With r²SCAN+rVV10, we obtain for the reaction C2H4(g) → C2H4* (addition to dangling bonds; one C atom bonds to the bare site) at a bare C atom at a step's edge on bilayer-stepped 4H-SiC(0001), otherwise H-saturated (with an H-terminated C neighbour, 2.62 nm² supercell) (remark: this method missed its lab check on barriers) an activation barrier (from the adsorbed state) of 0.33 eV, a transition-state energy (relative to the separated reactants) of 0.08 eV, a reverse barrier of 0.61 eV and an overall barrier (largest rise from any state to a later one) of 0.33 eV.

With HSE06-D3(BJ)//r²SCAN+rVV10, we obtain for the reaction PhSH → SPh* + H* (by S-H scission; PhSH = benzenethiol) on amorphous HfO2 with 6.7 OH per nm² (1.19 nm² cell) (remark: not checked against measurements; one patch of a glass that a learned potential made) a reaction energy (from the separated reactants to the adsorbed products) of -1.26 eV.

Calculations on a C atom (in C3H8Si; bonded to 3 H and Si; one of 2 alike) of the adsorbed product of the step O-SiMe3* + H → O-SiMe2(CH2)* + H2 (earlier: SiMe3(NMe2) binds at O-H and loses NMe2 as HNMe2) on SiO2(101) (α-cristobalite, single SiOH: 4.9 nm⁻²) (adsorbate coverage of 0.61 per nm²) with r²SCAN ΔSCF on r²SCAN+rVV10 geometries (remark: its lab check passed, but had no case like this; the product may have lower forms) yield a core-level C 1s binding energy (from the vacuum level of the adsorbate-free surface, calibrated to one measured line) of 289.73 eV.

With r²SCAN+rVV10, we obtain for Zn/TiN(100) (single adatom, bare surface) (remark: this method missed its lab check on metal adatoms; the program warned about an electronic state) an adsorption energy from the free atom (negative if bound) of -0.450 eV.

Calculations on the gas-phase reaction MoOF4 + Si(CH3)(OSiH3)3 → MoO(CH3)F3 + SiF(OSiH3)3 (second reactant: a molecular model of a methyl; surface modeled: a low-k organosilicate) with transition-state theory with Eckart tunneling on ωB97M-V//ωB97X-D3(BJ) (ωB97X-V for some structures) (remark: not checked against measurements; another of the model's groups binds in the highest saddle, which may lie too low) yield a log10 of the rate constant in cm³ molecule⁻¹ s⁻¹ (100 °C, high-pressure limit) of -37.3, a log10 of the rate constant in cm³ molecule⁻¹ s⁻¹ (200 °C, high-pressure limit) of -32.8, a log10 of the rate constant in cm³ molecule⁻¹ s⁻¹ (300 °C, high-pressure limit) of -29.8 and a log10 of the rate constant in cm³ molecule⁻¹ s⁻¹ (400 °C, high-pressure limit) of -27.6.

With r2SCAN, we obtain for Re on Ga's site in InGaZnO4 [P2/m] (with its cations ordered, net spin 1 μB at charge +3 and 2 μB at charge +2) a mass-weighted displacement ΔQ between the charge states (+3/+2) of 2.05 amu^½ Å and a largest displacement of an atom between the charge states (+3/+2) of 0.07 Å.

With PBEsol, we obtain for the Mo adatom on bcc Mo(110) (ideal cut) (remark: not checked against measurements) a formation energy (against the bulk) of 1.28 eV.

Calculations on IrO(CH2CHCHCH2)* → Ir(CH2CHCHCH2)* + O* on Ir(111) with rev-vdW-DF2 yield a Ir-O distance in the transition state (breaking bond) of 2.42 Å, a magnitude of the transition state's imaginary frequency (rigid slab) of 171 cm-1, a net Bader charge on the adsorbate in the transition state of -0.57 e and a zero-point correction to the forward barrier of -0.02 eV.

Calculations on wurtzite Al0.67Sc0.33N with Si on 4.17% of the cation sites and C on 4.17% of the anion sites (unstressed, disorder represented by a single Al30Sc16Si2C2N46 quasirandom cell) with r²SCAN+rVV10 yield an effective coordination number of Al of 4.0, a mean bond length of Al of 1.911 Å, an effective coordination number of Sc of 4.0, a mean bond length of Sc of 2.082 Å, an effective coordination number of Si of 4.0 and a mean bond length of Si of 1.794 Å.

With scalar-relativistic r²SCAN, we obtain for an isolated pair of neutral Be and Sc atoms (lowest electronic state found, relative to the separate atoms) (remark: not checked against measurements) an interaction energy (0.7 Å apart) of 95.44 eV, an interaction energy (0.8 Å apart) of 59.65 eV, an interaction energy (0.9 Å apart) of 36.98 eV, an interaction energy (1 Å apart) of 23.13 eV, an interaction energy (1.1 Å apart) of 14.84 eV and an interaction energy (1.2 Å apart) of 9.905 eV.

Calculations on the gas-phase dissociative ionization e⁻ + Hf(NH2)3(NMe2) → Hf(NH2)3 + NMe2⁺ + 2 e⁻ with ωB97M-V//ωB97X-D3(BJ) (remark: not checked against measurements; a ground state's spin is unsure; the ion is taken intact, though it has a lower isomer) yield a thermochemical threshold energy at 0 K of 12.89 eV.

With HSE06, we obtain for N on O's site in amorphous In-Ga-Zn oxide (In:Ga:Zn = 3:1:1) (at an O site originally bonded to In at 2.12 Å, In at 2.24 Å, In at 2.34 Å, In at 2.37 Å) (remark: a learned potential made the glass; not checked against measurements, and a related check on crystals missed; one site in one model) a reaction energy of filling the O vacancy (negative if favourable) (from ½N2, charge 0 when empty and -1 when filled, Fermi level at the conduction band minimum) of 0.88 eV and a reaction energy of filling the O vacancy (negative if favourable) (from ½N2, charge +2 when empty and -1 when filled, Fermi level at the conduction band minimum) of 1.88 eV.

Calculations on interstitial oxygen in amorphous gallium zinc oxide (Ga:Zn = 2:1) (at a site where it rests at charge 0 as a peroxide ion, with O bonded to Ga at 1.89 Å, Zn at 2.10 Å, and O bonded to Ga at 1.95 Å, Zn at 2.16 Å, Zn at 2.22 Å, Fermi level at the conduction band minimum, against ½O2) with HISS (remark: a learned potential made the glass; not checked against measurements, and a related check on crystals missed; a single hole may be bound too weakly; one site in one model) yield a formation energy (charge -1) of -0.67 eV.

With r²SCAN-D4//ωB97X-D3(BJ), we obtain for the gas-phase dissociative ionization e⁻ + Ni(CO)(CNMe) → Ni(CO)⁺ + CNMe + 2 e⁻ (CNMe: methyl isocyanide) (remark: not checked against measurements) a thermochemical threshold energy at 0 K of 10.39 eV.

With ωB97X-D3(BJ), we obtain for gaseous Ni(N2) (name: (dinitrogen)nickel) a zero-point energy of 0.215 eV.

With r2SCAN, we obtain for substitutional As on the Te site at the (111) intrinsic stacking fault in cubic ZnTe [F-43m, cubic] (charge state -1) (remark: not checked against measurements) a segregation energy (on the site nearest the fault plane, negative if bound, from the side of the polar fault on which the guest's energy is lower) of 0.042 eV and a segregation energy (on the lowest site near the fault, negative if bound, from the side of the polar fault on which the guest's energy is lower) of 0.025 eV.

Calculations on the V_B–V_N pair in h-BN (at the measured lattice, charge -1, spin 1/2, about C2v symmetry, nucleus: B with 3 N at 1.43 to 1.45 Å, 3.78 Å from the atom with the most spin, mean of 2 alike) with r²SCAN on HSE06 geometries (remark: in a test radical the isotropic part was over 25% off the all-electron value) yield an isotropic ¹¹B hyperfine coupling a of 2.11 MHz and an axial ¹¹B hyperfine coupling b (A∥ = a + 2b) of 0.54 MHz.

Calculations on a free-standing 0.84 nm thick (001) film of NiSi [Pnma] (12 atomic layers, both faces Si-terminated and cut 0.59 Å above the next Ni layer, with 5.9 H atoms/nm² adsorbed in an ordered layer on the top face) with PBEsol on rescaled r²SCAN geometries (remark: not checked against measurements) yield an adsorption energy per H atom (against ½ H2, negative if bound, without zero-point energy) of -0.50 eV.

Calculations on ZrO2:Y,Mo (12.5 and 6.25 cat%, respectively) in the monoclinic P21/c phase (unstressed, disorder represented by a single Zr26Y4Mo2O64 quasirandom cell) with r²SCAN+rVV10 yield a mean static permittivity (at fixed strain) of 21.1, a lowest principal static permittivity (at fixed strain) of 16.8, a middle principal static permittivity (at fixed strain) of 22.3 and a highest principal static permittivity (at fixed strain) of 24.2.

Calculations on CH2CNH/NiSi2(111) (Si-terminated) with detailed balance with unit sticking on RPBE//rev-vdW-DF2 (remark: the same calculation in rev-vdW-DF2 missed its lab check on binding energies) yield a log10 of the desorption rate constant in s⁻¹ (200 °C) of 7.4, a log10 of the desorption rate constant in s⁻¹ (300 °C) of 9.3 and a log10 of the desorption rate constant in s⁻¹ (400 °C) of 10.7.

With PBE0-D3(BJ)/SMD//B3LYP-D4, we obtain for the H3O⁺-promoted hydrolysis of the Si–N bond of the Si3N4 model cluster Si(NH2)F2-N(SiH3)2 in water (1 M etchant, 3 more waters treated explicitly, associative channel) (remark: this method missed its lab check; in ωB97M-V/SMD it lies below a neighboring minimum, so is no barrier from that side) a Gibbs energy of the second transition state relative to the separated reactants (H transfer, 25 °C) of -5.2 kJ/mol.

With HSE06, we obtain for Br_N in beta-Si3N4 (2c site, 3-fold coordinated by silicon, average site–Si distance 1.73 Å) a distance from the Br atom to its nearest neighbour, Si (charge +2) of 2.30 Å, a displacement of the Br atom from the lattice site (charge +2) of 0.01 Å, a distance from the Br atom to its nearest neighbour, Si (charge +1) of 2.23 Å, a displacement of the Br atom from the lattice site (charge +1) of 0.18 Å, a distance from the Br atom to its nearest neighbour, Si (charge 0) of 2.22 Å and a displacement of the Br atom from the lattice site (charge 0) of 0.23 Å.

With optB88-vdW//rev-vdW-DF2, we obtain for Ru–OH bond cleavage in adsorbed Ru(OH), giving Ru* + OH*, on Ru(0001) (remark: the same calculation in rev-vdW-DF2 missed its lab check) an activation barrier from the adsorbed reactant of 0.81 eV.

With rev-vdW-DF2//r²SCAN+rVV10, we obtain for the reaction [C5H14NSi]* + AlMe3 → Me* + [C5H14NSi]AlMe2* (AlMe3 = trimethylaluminium) at a full inhibitor layer of (dimethylamino)trimethylsilane (bound by SiMe3(NMe2) → SiC5H14N* + ½ H2; 2.0 per nm²) on bare W(110) (1.48 nm² cell) (remark: not checked against measurements; from a constrained structure, not a true saddle) a transition-state energy (relative to the separated reactants) of -0.26 eV and an activation barrier (from the adsorbed state) of 0.17 eV.